First-principles data

PBE predicts that ZrCrN₂ (space group P4/mmm) has a formation energy from the elements of -1.04 eV per atom.